First-principles data

- Cs2SO4 (Pnma): DFT (r2SCAN) energy separation between the two highest valence bands 0.00 eV
- As5CaLa4 (No. 71): r2SCAN+rVV10 average volume per atom 29.0 Å³ per atom